Simulation summary

* adsorbed layer of atomic oxygen on the Al/Ru-terminated RuAl(110) surface, 10.5 O atoms per nm²: r2SCAN+rVV10 on rescaled rev-vdW-DF2 geometries (remark: the same calculation in rev-vdW-DF2 missed its lab check on pure metals; the slab may have a lower magnetic state) layer adsorption energy per O atom, referenced to H2O(g) minus H2(g), exothermic negative -0.79 eV
* adsorbed layer of atomic oxygen on the Co/Si-terminated CoSi(100) surface, 5.1 O atoms per nm²: BEEF-vdW on rescaled rev-vdW-DF2 geometries (remark: the same calculation in rev-vdW-DF2 missed its lab check on pure metals; the clean slab may be magnetic) layer adsorption energy per O atom, referenced to H2O(g) minus H2(g), exothermic negative -0.20 eV